First-principles data

β-Si3N4(0001) with 6.0 NH2 and 6.0 NH per nm², N atom (in C6H18HfN3; bonded to 2 C and Hf; one of 2 alike) of the adsorbed product of the step N-Hf(NEtMe)3* + NH3 → N-Hf(NH2)(NEtMe)2* + HNEtMe (earlier: Hf(NEtMe)4 binds at N-H and loses NEtMe as HNEtMe), coverage 0.67 per nm²
functional: r²SCAN+rVV10
remark: the product may have lower forms
bond length N-C: 1.45 Å
bond length N-Hf: 2.05 Å
height above the adsorbate-free surface's top heavy atom: 3.0 Å

α-cristobalite SiO2(101) with 4.9 single silanols per nm², N atom (in C6H20HfN3O3Zr; bonded to 2 C and Hf; accepting an H bond from O; one of 3 alike) of the adsorbed product of the step Zr-O-H* + Hf(NMe2)4 → Zr-O-Hf(NMe2)3* + HNMe2 (earlier: ZrCl4 binds at O-H and loses Cl as HCl, then H2O replaces the grafted group's Cl with OH, releasing HCl (three times)), coverage 0.61 per nm²
functional: r²SCAN+rVV10
remark: the product may have lower forms
bond length N-C: 1.46 Å
bond length N-Hf: 2.14 Å
hydrogen-bond length from H to its acceptor (accepted from O): 1.59 Å
height above the adsorbate-free surface's top heavy atom: 1.8 Å